Computed values

compound & space group & theory & remark & mixing energy relative to CsRbAs$_3$ and CsKAs$_3$ in the Fmmm structure [meV atom⁻¹] \\
\hline
Cs$_2$KRbAs$_6$ & Fmm2 & r²SCAN & doubtful: the cell and its end members may not have kept one structure & 1.727 \\